Calculated properties

Formula	Space group	System	Theory	Remark	ΔE_f [eV per atom]	experiment
YGa2N3	Cmcm	-	PBE	-	-0.4	-
Mn2Se3	R-3	-	revTPSS	doubtful: it includes the strain energy of another functional's geometry	-0.4	-
Li2VNbO6	R-3	-	PBE	-	-2.4	-
PbZnTe2	Pmn21	-	PET-OMAD-S (machine-learned potential)	doubtful: it includes the strain energy of another functional's geometry	-0.2	-
Li6NBr3	Fm-3m	-	SevenNet-l3i5+D3(BJ) (machine-learned potential)	-	-1.2	-
Nb2Ge	P-3m1	-	PBE	doubtful: it includes the strain energy of another functional's geometry	0.0	-
Cu2CdZnO4	Cm	-	PBEsol	doubtful: it includes the strain energy of another functional's geometry	-0.8	-
KScTi2O6	Fm-3m	-	LDA	-	-3.0	-
NaCuVO4	Cmcm	-	LAK	doubtful: it includes the strain energy of another functional's geometry	-2.1	-
Mg3B2VO8	Pmc2_1	-	PBE+U	-	-2.9	-
ZrWGe2	P-6m2	-	PET-OMat-S (machine-learned potential)	-	0.0	-
SbO2	Fm-3m	-	PBEsol	-	-1.1	Sb2O4 (phase not stated): formation enthalpy -895 kJ/mol (298 K)
YZrFe2Co2	Imm2	-	PBEsol	doubtful: it includes the strain energy of another functional's geometry	-0.2	-
Bi2RuFeO6	C2/m	-	SCAN	doubtful: it includes the strain energy of another functional's geometry	-1.1	-
In2GaP3	Cmc2_1	-	LDA	doubtful: it includes the strain energy of another functional's geometry	-0.2	-
YSc4N5	I4/m	-	PET-OMAD-S+D3(BJ) (machine-learned potential)	-	-2.1	-
HfZrGe2O8	Pmm2	-	PBE	doubtful: it includes the strain energy of another functional's geometry	-2.1	-
Pt2Cu3Al5	P4/mmm	-	revPBE	doubtful: it includes the strain energy of another functional's geometry	-0.5	-
IrNi3Ge2Si2	Pm	-	PBEsol	-	-0.5	-
Cu2GaAlO4	Pc	-	r²SCAN	doubtful: it includes the strain energy of another functional's geometry	-1.7	-
ordered WS1.5Te0.5	P-6m2	P3m1 atomic arrangement with 15% mixed pairs	LDA	-	-0.7	-
TaWN2	P-3m1	-	PBE	-	-0.6	-
Zr2CN	Pmmn	-	PET-MAD-S 1.6 (machine-learned potential)	-	-1.4	-
InY2AlN4	P3m1	-	PET-OMat-S (machine-learned potential)	-	-1.0	-